First-principles data

Formula; System; expt.; Functional; Static relative permittivity
cubic perovskite BaZrO3; (001)-plane biaxial strain: +0.75%; unstrained BaZrO3 (perovskite, Pm-3m): static permittivity 43 (298 K); LDA; 62.1